First-principles data

wurtzite AlN (P63mc), Na on Al's site, charge +1, spin 3/2, about C3v symmetry, nucleus: Al with 4 N at 1.87 to 1.88 Å, 1.88 Å from the atom with the most spin, mean of 6 alike by hybrid DFT (HSE06) (remark: the isotropic part lacks core polarization) -> aluminum-27 A-tensor principal value closest to zero -8.53 MHz, principal ²⁷Al hyperfine coupling of second-largest magnitude -9.41 MHz, aluminum-27 A-tensor principal value with the largest magnitude -9.53 MHz
alpha-aluminum oxide (R-3c, #167), point defect Ir_{Al}, charge -1, spin 1/2, about C1 symmetry, nucleus: Al with 6 O at 1.82 to 2.03 Å, 2.75 Å from the atom with the most spin by hybrid DFT (HSE06) (remark: the isotropic part lacks core polarization) -> aluminum-27 A-tensor principal value closest to zero -4.13 MHz, principal ²⁷Al hyperfine coupling of second-largest magnitude -6.21 MHz, aluminum-27 A-tensor principal value with the largest magnitude -6.52 MHz